Calculated properties

When Sn$_{2}$PtSe$_{4}$S$_{2}$ (C2/m) is calculated with LAK (remark: doubtful: it includes the strain energy of another functional's geometry), the ΔH$_{f}$ is -0.4 eV atom⁻¹.